{"compound": "TiHf2VO8", "space_group": "Pmmm", "method": "DFT-LDA", "magnetic moment [Bohr magnetons per atom]": 0.08}
{"compound": "anatase-type ZrO2", "space_group": "I4_1/amd", "method": "GW (G₀W₀@PBEsol)", "computed band-gap energy [eV]": 5.74, "experiment": "ZrO2 (phase not stated): band gap 6.0 eV (298 K)"}
{"compound": "Al2Cu", "space_group": "P-3m1", "system": "+2% biaxial (0001) strain at constant perpendicular cell length", "method": "DFT-LDA", "remark": "without LO-TO splitting", "highest Γ-point phonon frequency [1/cm]": 333}
{"compound": "TaMo3Te8", "space_group": "P-6m2", "method": "rev-vdW-DF2", "cell volume per atom [Å^3/atom]": 25.7}
{"compound": "Si2SSe3", "space_group": "C2", "method": "GGA-PBE", "CBM effective mass [m₀]": 0.56}
{"compound": "MgZnNF", "space_group": "P-6m2", "method": "PBE+D3", "cell volume per atom [Å^3/atom]": 12.2}
{"compound": "RbPbI2Br", "space_group": "P4/mmm", "method": "PBE+D3", "CBM effective mass [m₀]": 0.14}
{"compound": "HfSnS2Se2", "system": "sheet, +1.6% biaxial strain in its plane", "method": "GGA-PBE", "electron affinity (EA) [eV]": 6.20}
{"compound": "YNbO4", "space_group": "Cmmm", "method": "GGA-PBE", "directionally averaged hole effective mass (harmonic mean) [m₀]": 2.299}
{"compound": "Sr2NbRuO6", "space_group": "I4/m", "method": "r2SCAN meta-GGA", "density of states N(E) averaged over approximately E_F ± 0.2 eV [states/eV per atom]": 0.297, "spin polarization ratio near the Fermi energy [%]": -99.79, "maximum spin magnetic moment on a single atom [μ_B]": 0.804}
{"compound": "CuPt-type Ga2AsSb", "method": "GGA-PBEsol", "cell volume per atom [Å^3/atom]": 25.6}
{"compound": "FeCoNi6", "space_group": "R-3m", "method": "MEAM (force field)", "remark": "without LO-TO splitting", "highest Γ-point phonon frequency [1/cm]": 302}
{"compound": "Pb2ZrTiO6", "space_group": "Pmm2", "system": "initial symmetry Pmm2", "method": "GGA-PBEsol", "formation energy from the elements [eV per atom]": -2.48}
{"compound": "BiGaO3", "space_group": "P63/mmc", "method": "HSE06@PBE", "computed smallest direct gap [eV]": 2.975}
{"compound": "Sn3S5Se", "space_group": "P3m1", "method": "PBE+D3", "formation energy from the elements [eV per atom]": -0.41}
{"compound": "Ge2PBr", "system": "freestanding sheet, biaxial in-plane strain ε = +2%", "method": "DFT-LDA", "valence band maximum below the vacuum level [eV]": 5.80}
{"compound": "Al4Se3S", "space_group": "P3m1", "method": "PET-OMAD-S+D3(BJ) (machine-learned potential)", "softest optical mode frequency at q = 0 (negative if unstable) [1/cm]": 30.69}
{"compound": "defect chalcopyrite CdGa2Te4", "space_group": "I-4", "system": "under biaxial strain of +2.4% in the (001) plane", "method": "GGA-PBEsol", "computed band-gap energy [eV]": 1.11}
{"compound": "Mg2TiSiO6", "space_group": "R-3", "system": "100% unlike-species pairs, R-3 ordering", "method": "GGA-PBEsol", "formation energy from the elements [eV per atom]": -2.94}
{"compound": "RbKCrF6", "space_group": "P6_3mc", "method": "PBE+U", "maximum spin magnetic moment on a single atom [μ_B]": 2.000}
{"compound": "AlB2As3", "space_group": "P3m1", "system": "under biaxial strain of +0.8% in the (0001) plane", "method": "rVV10", "computed band-gap energy [eV]": 0.00}
{"compound": "WSiC2", "space_group": "P3m1", "system": "under biaxial strain of -3.6% in the (0001) plane", "method": "PBEsol+SOC", "total density of states (TDOS) at E_F [states/eV per atom]": 0.288, "mean Fermi speed [10⁵ m/s]": 4.555}
{"compound": "PdNiSi", "space_group": "P6_3/mmc", "method": "GGA-PBE", "total density of states (TDOS) at E_F [states/eV per atom]": 0.522}
{"compound": "CrS2BiO8", "space_group": "Aem2", "method": "PBE+U", "a [angstrom]": 10.69, "unit-cell parameter b [angstrom]": 7.220, "c [angstrom]": 8.723}